Q: What does a mean-field microkinetic model on rev-vdW-DF2 (worse than guessing on published processes) give for thermal ALD of iridium on Ir(111) with IrH(CO)4 as the precursor, followed by O2 and then CH3OH (doses: 10 Pa for 2 s then 100 Pa for 10 s then 100 Pa for 10 s, with 5 s purges) (remark: this model missed its lab check; the model has no sink for the precursor's carbon, so any that stays limits growth; unlimited, CVD-like growth from an endless supply of gas, with solid C favoured; the outcome rests on a by-product's vapour pressure, which is very unsure)?
A: The net Ir growth per cycle (400 °C) is 120000 atoms/nm².